DD-PBE0 predicts that H at an interstitial site in amorphous In-Ga-Zn oxide (In:Ga:Zn = 1:3:2 at. ratio) (mean over sites, Fermi level at the conduction band minimum, against ½H2) (remark: a learned potential made the glass; not checked against measurements) has a formation energy (charge +1) of 0.12 eV. HSE06 (relaxed in HSE06) predicts that substitutional N on the O site in amorphous Ga-Zn-O (Ga:Zn = 2:1) (mean over sites, Fermi level at the conduction band minimum, against ½N2 and ½O2) (remark: a learned potential made the glass; not checked against measurements, and a related check on crystals missed) has a formation energy (charge +1) of 6.10 eV, a formation energy (charge 0) of 4.60 eV and a formation energy (charge -1) of 3.19 eV. rev-vdW-DF2 gives COOH on acac-precovered Rh(111) (1.9 acac/nm²) (1.57 nm² cell, acac: acetylacetonate) (remark: this method missed its lab check on clean surfaces) a formation energy (against H2O(g), CH4(g) and H2(g)) of 0.79 eV. HISS predicts that missing O atom near the interface of amorphous La2O3 with amorphous SiO2 (2.2 Å into the amorphous La2O3 from interface 2, at a site bonded to 4 La, Fermi level at the VBM of amorphous La2O3, against O2 molecules) (remark: one site in one model; not checked against measurements) has a formation energy (charge 0) of 6.58 eV. HISS gives interstitial O near the interface of SiO2 on the polar faces of 4H-SiC (0.6 Å into the amorphous SiO2 from interface 2, the C face, (000-1), of 4H-SiC against SiO2, bonded to 1 C + 2 Si at charge +2, bonded to 2 Si at charge -2, Fermi level at the VBM of 4H-SiC, against O2 molecules) (remark: one site in one model; not checked against measurements) a formation energy (charge +1) of -1.63 eV, a formation energy (charge 0) of -2.52 eV, a formation energy (charge -1) of 0.93 eV and a formation energy (charge -2) of 4.10 eV. HSE06 hybrid DFT predicts that oxygen interstitial near the heterointerface of an amorphous HfO2 film on amorphous InGaZnO4 (3.8 Å into the amorphous HfO2 from interface 1, bonded to 3 Hf at charge +2, bonded to 1 Ga + 2 Hf + 1 In at charge -2, Fermi level at the VBM of amorphous InGaZnO4, against O2 molecules) (remark: one site in one model; its depth differs with its charge; not checked against measurements) has a formation energy (charge -2) of 4.68 eV. optB88-vdW//rev-vdW-DF2 gives atomic Si adsorbed on Si-terminated TaSi2(10-12) precovered with 11.8 Si per nm² (1.53 nm² cell) (remark: the same calculation in rev-vdW-DF2 missed its lab check on clean surfaces; the surface itself rearranges) a formation energy (against SiH4(g) and H2(g)) of -0.15 eV and a change in adsorption energy from the clean surface (positive if weaker) of 0.11 eV. PBEsol on r2SCAN geometries gives a neutral Si vacancy in TiSi2 (Cmcm) (rich limits set by the pure elements or spontaneous vacancies, ignoring other compounds) (remark: not checked against measurements) a formation energy (Ti-rich) of 0.14 eV and a formation energy (Si-rich) of 1.14 eV. rev-vdW-DF2 predicts that O atom adsorbed on Mo(321) at an O precoverage of 10.8 nm⁻² (1.67 nm² cell) (remark: this method missed its lab check on clean surfaces) has a formation energy (against H2O(g) and H2(g)) of -1.19 eV. r2SCAN meta-GGA gives a near-interface V_P at the Al2O3/InP(001) interface, In-terminated (4.9 Å into the InP from interface 2, the lower cation-terminated (001) face of InP against Al2O3, at a site bonded to 4 In, Fermi level at the VBM of InP, against black P) (remark: one site in one model; not checked against measurements) a formation energy (charge +3) of 2.05 eV, a formation energy (charge +2) of 2.38 eV, a formation energy (charge +1) of 2.06 eV, a formation energy (charge 0) of 2.87 eV and a formation energy (charge -1) of 3.54 eV. r2SCAN meta-GGA gives a vacant O site near the interface of the HfO2/SiO2 stack on the (001) face of Si (0.8 Å into the amorphous SiO2 from interface 3, the second interface of SiO2 with HfO2, at a site bonded to 2 Hf + 1 Si, Fermi level at the VBM of Si, against O2 molecules) (remark: one site in one model; the defect moves or rebonds away from this site; not converged with the cell's size; not checked against measurements) a formation energy (charge 0) of 5.42 eV. RPBE//rev-vdW-DF2 predicts that PtI on Pt(111) (remark: the same calculation in rev-vdW-DF2 missed its lab check) has a formation energy (against Pt(s), HI(g) and H2(g)) of -0.36 eV. HISS gives a near-interface Ga vacancy, SiO2 on the polar faces of GaN (3.3 Å into the GaN from interface 1, the Ga face, (0001), of GaN against SiO2, at a site bonded to 4 N, Fermi level at the VBM of GaN, against α-Ga) (remark: one site in one model; the defect moves or rebonds away from this site; a hybrid's energy for a metal is a doubtful reference; not checked against measurements) a formation energy (charge +3) of 4.62 eV and a formation energy (charge +2) of 5.71 eV. HISS gives interstitial hydrogen near the interface between SiO2 and Si(111) (9.0 Å into the Si from interface 2, bonded to 2 Si at charge +1, bonded to 1 Si at charge -1, Fermi level at the VBM of Si, against H2 molecules) (remark: one site in one model; not checked against measurements) a formation energy (charge +1) of 0.68 eV, a formation energy (charge 0) of 1.88 eV and a formation energy (charge -1) of 2.85 eV. optB88-vdW//rev-vdW-DF2 gives CHOH adsorbed on Ru(10-15) precovered with 2.4 Me-amd per nm² (1.69 nm² cell, Me-amd: N,N'-dimethylacetamidinate) (remark: the same calculation in rev-vdW-DF2 missed its lab check on clean surfaces) a formation energy (against CH4(g), H2O(g) and H2(g)) of 1.01 eV. r2SCAN+rVV10//rev-vdW-DF2 gives Hf/N-terminated HfN(100) with adsorbed Hf(HCl)(NH)Cl (remark: the same calculation in rev-vdW-DF2 missed its lab check) a formation energy (against Hf(s), HCl(g), NH3(g) and H2(g)) of -4.19 eV. HISS predicts that interstitial H near the interface of amorphous Al2O3 on amorphous Si3N4 (4.0 Å into the amorphous Si3N4 from interface 2, bonded to 1 N at charge +1, bonded to 1 N at charge -1, Fermi level at the VBM of amorphous Si3N4, against H2 molecules) (remark: one site in one model; not checked against measurements) has a formation energy (charge +1) of -3.75 eV. RPBE//rev-vdW-DF2 gives SiFN(CH3)2 on Si-terminated Mo5Si3(110) (remark: the same calculation in rev-vdW-DF2 missed its lab check) a formation energy (against CH4(g), NH3(g), SiH4(g), HF(g) and H2(g)) of 0.54 eV. RPBE//rev-vdW-DF2 predicts that CHCHCCHC adsorbed on Al/Cu-terminated η2-CuAl(001) (axes b < c < a) (remark: the same calculation in rev-vdW-DF2 missed its lab check) has a formation energy (against CH4(g) and H2(g)) of 8.43 eV. HISS gives hydrogen interstitial near the heterointerface of an amorphous La2O3 film on amorphous HfO2 (3.8 Å into the amorphous HfO2 from interface 1, bonded to 1 O at charge +1, bonded to 2 Hf + 2 La at charge -1, Fermi level at the VBM of amorphous La2O3, against H2 molecules) (remark: one site in one model; not checked against measurements) a formation energy (charge 0) of 2.76 eV. HISS predicts that hydrogen at an interstitial site near the junction of orthorhombic-phase Hf0.5Zr0.5O2(100) and amorphous Al2O3 (0.9 Å into the orthorhombic Hf0.5Zr0.5O2 from interface 2, bonded to 1 O at charge +1, bonded to 1 Al + 1 Hf + 1 Zr at charge -1, Fermi level at the VBM of orthorhombic Hf0.5Zr0.5O2, against H2 molecules) (remark: one site in one model; not checked against measurements) has a formation energy (charge +1) of -3.38 eV and a formation energy (charge -1) of 5.39 eV. optB88-vdW//rev-vdW-DF2 predicts that CHOH on CO/Ir(111) at a precoverage of 3.9 CO/nm² (1.03 nm² cell) (remark: the same calculation in rev-vdW-DF2 missed its lab check on clean surfaces) has a formation energy (against CH4(g), H2O(g) and H2(g)) of 1.15 eV and a change in adsorption energy from the clean surface (positive if weaker) of 0.23 eV. HSE06 hybrid DFT predicts that an interstitial O atom close to the interface between Al2O3 and 4H-SiC(0001) (5.2 Å into the amorphous Al2O3 from interface 2, the C face, (000-1), of 4H-SiC against Al2O3, bonded to 2 Al at charge 0, bonded to 3 Al at charge -2, Fermi level at the VBM of 4H-SiC, against O2 molecules) (remark: one site in one model; not checked against measurements) has a formation energy (charge -1) of 1.45 eV. rev-vdW-DF2 predicts that AlH(CH3) adsorbed on Al/Cu-terminated θ-CuAl2(101) (remark: this method missed its lab check) has a formation energy (against Al(s) and CH4(g)) of 0.10 eV. r2SCAN+rVV10//rev-vdW-DF2 gives the cyclo-CH2CH2CHCHCH adsorption structure on RuAl(110) with Al/Ru surface termination (remark: the same calculation in rev-vdW-DF2 missed its lab check; the slab's lower magnetic state isn't used) a formation energy (against CH4(g) and H2(g)) of 4.22 eV. r2SCAN meta-GGA gives interstitial O near the interface of Al2O3 on cation-terminated In0.5Ga0.5As(001) (0.8 Å into the In0.5Ga0.5As from interface 2, the lower cation-terminated (001) face of In0.5Ga0.5As against Al2O3, bonded to 1 As + 1 In at charge 0, bonded to 1 Ga + 2 In at charge -2, Fermi level at the VBM of In0.5Ga0.5As, against O2 molecules) (remark: one site in one model; not checked against measurements) a formation energy (charge 0) of -1.33 eV and a formation energy (charge -2) of -0.22 eV. r2SCAN+rVV10//rev-vdW-DF2 predicts that CH3CHCH/CoSi2(111) (Si-terminated, Si precoverage 16.1 nm⁻²) (1.12 nm² cell) (remark: the same calculation in rev-vdW-DF2 missed its lab check on clean surfaces) has a formation energy (against CH4(g) and H2(g)) of 2.53 eV and a change in adsorption energy from the clean surface (positive if weaker) of 0.23 eV. HISS gives interstitial H in amorphous In-Al-Zn oxide (In:Al:Zn = 3:1:2) (mean over sites, Fermi level at the conduction band minimum, against ½H2) (remark: a learned potential made the glass; not checked against measurements; some of its traps are shallow in r2SCAN, and may ionise in a larger cell) a formation energy (charge -1) of 0.25 eV. HSE06 hybrid DFT gives O at an interstitial site in amorphous In-Ga-Zn oxide (In:Ga:Zn = 5:1:3 at. ratio) (mean over sites, Fermi level at the conduction band minimum, against ½O2) (remark: a learned potential made the glass; not checked against measurements, and a related check on crystals missed) a formation energy (charge -2) of -0.62 eV. RPBE//rev-vdW-DF2 gives SiH3SiH2 on Si-terminated tetragonal WSi2(112) with 9.6 preadsorbed Si atoms/nm² (1.24 nm² cell) (remark: the same calculation in rev-vdW-DF2 missed its lab check on clean surfaces; the surface itself rearranges) a formation energy (against SiH4(g) and H2(g)) of -0.07 eV and a change in adsorption energy from the clean surface (positive if weaker) of 0.34 eV. rev-vdW-DF2 gives CH2CHCH2 on Al-terminated NiAl(100) (remark: this method missed its lab check) a formation energy (against CH4(g) and H2(g)) of 1.32 eV. HISS predicts that interstitial O in amorphous In-Ga oxide (In:Ga = 1:1) (at a site where it rests at charge 0 as a peroxide ion, with O bonded to In at 2.26 Å, In at 2.31 Å, In at 2.41 Å, and O bonded to In at 2.16 Å, In at 2.30 Å, Fermi level at the conduction band minimum, against ½O2) (remark: a learned potential made the glass; not checked against measurements, and a related check on crystals missed; one site in one model) has a formation energy (charge 0) of 0.97 eV and a formation energy (charge -2) of -1.97 eV.